Computed values

When a Ge dangling bond back-bonded to three Ge atoms near the GeO2/Ge(001) interface (1.5 Å into the Ge from interface 2, total charge 0, reaction: Ge-H + H′2 → Ge-H′ + HH′) is calculated with HSE06 hybrid DFT (remark: one path at one site in one model; not checked against measurements), the energy of reaction (final minus initial state) is 0.01 eV.
We ran LC-ωPBE on an O vacancy near the interface of SiO2 on polar GaN surfaces (3.0 Å into the amorphous SiO2 from interface 1, the Ga face, (0001), of GaN against SiO2, total charge 0, reaction: among the atoms of Si-Si + a free H atom, a step that breaks Ga-O and forms Si-H) (remark: one path at one site in one model; the start was held apart, and is no minimum; not checked against measurements) and found that its energy of reaction (final minus initial state) is -0.66 eV.
When a near-interface Si dangling bond with three C neighbours in SiO2 on the polar 4H-SiC surfaces (0.8 Å into the 4H-SiC from interface 1, the Si face, (0001), of 4H-SiC against SiO2, total charge 0, reaction: among the atoms of Si-H + H2S, a step that breaks Si-H and S-H and forms Si-H, Si-S and O-H) is calculated with r²SCAN+rVV10 (remark: one path at one site in one model; not checked against measurements), the energy of reaction (final minus initial state) is 0.96 eV.
We ran RPBE on an O₂Si-back-bonded Si dangling bond near the SiO2/Si(110) interface (1.4 Å into the amorphous SiO2 from interface 1, total charge 0, reaction: Si-H + NH3 → Si-NH2 + H2) (remark: one path at one site in one model; an end point may not be fully relaxed; the path dips below its start; not checked against measurements) and found that its energy of reaction (final minus initial state) is -1.28 eV.
We ran r²SCAN+rVV10 on a Ga dangling bond (backed by three N) near the interface of SiO2 on the polar faces of Al0.25Ga0.75N (0.6 Å into the Al0.25Ga0.75N from interface 1, the metal face, (0001), of Al0.25Ga0.75N against SiO2, total charge 0, reaction: among the atoms of Ga• + HCl, a step that breaks Ga-Cl, Ga-H, Ga-O and Cl-H and forms Al-Cl and O-H) (remark: one path at one site in one model; may include a change elsewhere in the stack; not checked against measurements) and found that its energy of reaction (final minus initial state) is -0.93 eV.
When a Si₂Ge≡Ge• centre near the SiO2/relaxed Si0.5Ge0.5(001) interface (0.5 Å into the Si0.5Ge0.5 from interface 2, total charge 0, reaction: Ge-H → bare Ge + H in a nearby bond) is calculated with RPBE (remark: one path at one site in one model; the products have a lower arrangement; the same calculation in HSE06 missed its lab check), the energy of reaction (final minus initial state) is 1.71 eV.
When a Ge dangling bond (backed by two Ge and one O) near the interface of HfO2 on Ge(001) (0.4 Å into the Ge from interface 2, the lower (001) face of Ge against HfO2, total charge 0, reaction: among the atoms of Ge-H + HF, a step that breaks Ge-H, O-Hf, Hf-O, O-H and Hf-F and forms Ge-F, Hf-O and H-H) is calculated with r2SCAN meta-GGA (remark: one path at one site in one model; an end point may not be fully relaxed; may include a change elsewhere in the stack; the path dips below its start; not checked against measurements), the energy of reaction (final minus initial state) is 1.10 eV.
When a Si dangling bond back-bonded to three Si atoms near the Al2O3/Si(001) interface (0.9 Å into the Si from interface 1, the upper (001) face of Si against Al2O3, total charge 0, reaction: Si-H + NH3 → Si-NH2 + H2) is calculated with r2SCAN meta-GGA (remark: one path at one site in one model; an end point may not be fully relaxed; the path dips below its start; not checked against measurements), the energy of reaction (final minus initial state) is -0.60 eV.
When an As dangling bond (backed by two Ga and one In) near the interface of Al2O3 on In0.5Ga0.5As(110) (1.1 Å into the In0.5Ga0.5As from interface 2, the lower (110) face of In0.5Ga0.5As against Al2O3, total charge 0, reaction: As-H + H2O → As-OH + H2) is calculated with HISS (remark: one path at one site in one model; an end point may not be fully relaxed; the path dips below its start; not checked against measurements), the energy of reaction (final minus initial state) is 0.86 eV.